DFT results

Q: What does MACE-MPA-0 (machine-learned potential) give for W2MoSi6 (C222) ((001) plane strained biaxially by +1.5%)?
A: The lowest q = 0 optical phonon frequency ν_opt (minus sign if imaginary) is 115.3 cm-1.

Task: estimate the PET-OMat-S (machine-learned potential) result for Hg4Zn2Se3Te3 (Pm).
Answer: compression modulus 39 GPa

Q: What does MACE-MPA-0 (machine-learned potential) give for InLiO (P4222)?
A: The cell volume per atom is 17.1 Å³/atom.

Task: estimate the HSE06@PBE result for InGaSe2 (P63mc) (-1% biaxial strain in the (0001) plane).
Answer: calculated band gap 1.31 eV